Computed values

A Si substitutional on Zr complexed with an Y substitutional on Zr (Si_Zr–Y_Zr) in m-zirconia (charge -1, atom: Y with 7 O at 2.14 to 2.39 Å, part of the defect) was studied in HSE06 ΔSCF on r²SCAN geometries (remark: such values missed their lab check, which had only other elements), where its Y 3d XPS chemical shift vs. Y on the Zr site (q = -1) equals 0.46 eV. Ge on La's site next to Y on La's site in hexagonal La2O3 (P-3m1) (charge +1, atom: Y with 6 O at 2.23 to 2.48 Å, part of the defect) was studied in HSE06 ΔSCF on r²SCAN geometries (remark: such values missed their lab check, which had only other elements), where its Y 3d XPS chemical shift vs. Y on the La site (q = 0) equals 0.13 eV.